HSE06-D3(BJ)//r2SCAN+rVV10 predicts that the reaction Al-O-H* + SiMe3(NMe2) → Al-O-SiMe3* + HNMe2 (next cycle's ligand exchange; following O-H* + AlMe3 → O-AlMe2* + CH4 and then O-AlMe2* + H2O → O-AlMe(OH)* + CH4 and then O-AlMe(OH)* + H2O → O-Al(OH)2* + CH4; the grafted Al is bonded to one O and one OH of the surface) on SiO2(101) (α-cristobalite, 4.9 single silanols/nm²) (simulation box cross-sectional area: 1.63 nm2) (remark: not checked against measurements; includes a rearrangement of the surface; the starting surface has a lower form) has a reactant adsorption energy (negative if bound) of -1.28 eV.
HSE06-D3(BJ)//r2SCAN+rVV10 predicts that the reaction GeH3SiH3(g) → GeH2SiH3* + H* (dissociative adsorption; GeH2SiH3 goes to the Si adatom and H to the Si rest atom) at an adatom and the nearest rest atom (bare Si and bare Si) on bare Si(111)-(2×2) surface with adatoms (slab model with a 1.54 nm² lateral cell) (remark: not checked against measurements) has an adsorption energy before reaction (negative if bound) of -0.54 eV and an E(product) − E(separated reactants) of -2.37 eV.
rev-vdW-DF2//r2SCAN+rVV10 predicts that the reaction Si2Cl6 → SiCl3* + SiCl3* (dissociative adsorption; SiCl3 = trichlorosilyl) on InAs(110) surface without adsorbates (slab model with a 1.57 nm² lateral cell) (remark: not checked against measurements) has an adsorption energy before reaction (negative if bound) of -0.69 eV and an E(product) − E(separated reactants) of -1.20 eV.
HSE06-D3(BJ)//r2SCAN+rVV10 predicts that the reaction O-H* + Si2Cl6 → O-Si(SiCl3)Cl2* + HCl (first ligand exchange; SiCl3 = trichlorosilyl) on hydroxylated wurtzite ZnO(10-10) with 3.0 terminal OH, 3.0 bridging OH and 3.0 H2O per nm² (slab model with a 1.34 nm² lateral cell) (remark: not checked against measurements; that state lies past the path's highest saddle) has an adsorption energy before reaction (negative if bound) of -1.18 eV.
r2SCAN+rVV10 gives the reaction O-H* + ZrI4 → O-ZrI3* + HI (first ligand exchange) on hydroxylated monoclinic-phase HfO2(-111) at 2.3 terminal plus 2.3 bridging OH per nm² (simulation box cross-sectional area: 1.31 nm2) (remark: not checked against measurements; includes a rearrangement of the surface; other bonds change too; that state lies past the path's highest saddle) a reactant adsorption energy (negative if bound) of -2.85 eV.
r2SCAN+rVV10 predicts that the etch step (*Ge)2(*GeH)GeH + Br(g) → (*Ge)2(*GeH)Ge• + HBr(g) (Br• taking H) on Ge(100)-(2×1):H with one H per dimer atom (simulation box with 1.28 nm² in-plane area) (remark: not checked against measurements; a state is metallic, and so sensitive to the k-mesh; the gas has taken charge in one state, which semilocal DFT tends to put too low; without the halogen atom's spin-orbit coupling) has a reactant adsorption energy (negative if bound) of -1.36 eV.
rev-vdW-DF2//r2SCAN+rVV10 gives the reaction ZrCp(NMe2)3 → Zr(C5H5)(NMe2)2* + NMe2* (dissociative adsorption) on bare β-Si3N4(0001) (simulation box cross-sectional area: 1.50 nm2) (remark: not checked against measurements) a reactant adsorption energy (negative if bound) of -6.03 eV and an E(product) − E(separated reactants) of -5.31 eV.
r2SCAN+rVV10 gives the ligand transfer F* + AlCl(CH3)2 → Cl* + AlF(CH3)2, which hands Cl to a top Zr atom (originally bonded to 5 F and 3 O; already with 2 Cl in place of as many F) on F-terminated m-ZrO2(-111) (18.0 F nm⁻²) (periodic surface cell, 1.33 nm² in area) (remark: not checked against measurements; the starting surface has a lower form; the surface is metastable, as it has a lower form) an adsorption energy before reaction (negative if bound) of -1.46 eV and an energy of the adsorbed products relative to the separated reactants, before desorption of -1.02 eV.